Task: estimate the r2SCAN result for an isolated La atom dissolved in a-SiOC (9% C, no H) (q = +3, average of the lowest-energy sites of the cells) (remark: this method missed its lab check; the glass is a bond-switching model).
Answer: d_NN of La 2.20 Å

Task: estimate the r2SCAN result for an extra La atom in hydrogenated amorphous silicon carbide (SiC:H) with 42% H (charge +1, mean over cells' lowest sites) (remark: this method missed its lab check; the glass is a bond-switching model).
Answer: d_NN of La 2.17 Å

Q: What does r2SCAN give for interstitial La in amorphous SiOCN containing 11% H (q = +3, average of the lowest-energy sites of the cells) (remark: this method missed its lab check; the glass is a bond-switching model)?
A: The d_NN of La is 2.53 Å.

Q: What does r2SCAN give for La_i in amorphous Si₃N₄ (q = +3, average of the lowest-energy sites of the cells) (remark: this method missed its lab check; a learned potential made the glass; the guest binds to a flaw of the glass in some cells)?
A: The d_NN of La is 2.34 Å.